Simulation summary

Within r2SCAN+rVV10, a (112̄0) slab of rhombohedral SrNiAl₂ (space group #160) (slab thickness = 6.3 Å) is found to have a surface energy of 1.18 J/m2. A (1 1 0) slab of cubic Rh₂CuAl (space group #225) (slab thickness = 4.2 Å) was studied in r2SCAN, where its calculated band gap equals 0.00 eV. tetragonal In₂AlAs₂Sb (space group #119) was studied in PET-OMat-S (machine-learned potential), where its elastic constant C44 equals 31.19 GPa, its Poisson's ratio (Hill average) equals 0.288, its Vickers hardness (empirical estimate) equals 3.668 GPa, its longitudinal speed of sound in a polycrystal equals 4.057 km/s, its transverse speed of sound in a polycrystal equals 2.214 km/s and its elastic Debye temperature equals 237.9 K. Within rev-vdW-DF2, tetragonal TiNb₂Ru₃ (space group #123) is found to have a density of states within about 0.2 eV of the Fermi level of 0.984 states/eV per atom. Within PBEsol, a (1 0 0) slab of tetragonal PbTe₃ (space group #129) (slab thickness = 8.9 Å) (remark: doubtful: the reference from which the result counts may be unsound) is found to have a surface energy of 0.30 J/m2. N on the C site (next to 6 Ti) in rhombohedral Ta₂Ti₃C₅ (space group #166) (1 out of 20) was studied in HSE06, where its density of states within about 0.4 eV of the Fermi level equals 0.205 states/eV per atom. Within PBEsol, Ag on the Pd site in tetragonal BaPdRhGe₂ (space group #119) (1 out of 5) is found to have a density of states within about 0.4 eV of the Fermi level of 0.658 states/eV per atom. Ga on the Co site (next to 6 Al and 6 Co) in rhombohedral TiCo₂Al₂ (space group #160) (1 out of 14) was studied in PBEsol+DMFT, where its largest lasting moment of a d shell in the paramagnet equals 0.379 μB and its largest instantaneous moment of a d shell equals 1.654 μB.